Computed values

| Crystal | System | Method | Remark | Defect formation energy E^f[X^q] for q = +1 [eV] |
|---|---|---|---|---|
| single F-for-O substitution in an amorphous oxide with cation composition In:Ga:Zn = 5:1:6 | at an O site originally bonded to Zn at 2.02 Å, Zn at 2.03 Å, In at 2.17 Å, In at 2.19 Å, Fermi level at the conduction band minimum, against ½F2 and ½O2 | r2SCAN | a learned potential made the glass; not checked against measurements; one site in one model | -1.52 |